| Compound | Space group | Functional | Atomic volume [Å^3/atom] |
|---|---|---|---|
| BaCu2Al | R-3m | HSE12s | 23.8 |